{"compound": "a Si dangling bond (backed by one Ge, one O and one Si) with Sb in place of the Si near the interface of SiO2 on Si0.5Ge0.5(001) strained to Si", "system": "0.7 Å into the Si0.5Ge0.5 from interface 2", "method": "TASK", "remark": "one site in one model; shallow levels aren't counted", "stable charge state across the Si0.5Ge0.5 band gap [e]": 0.00}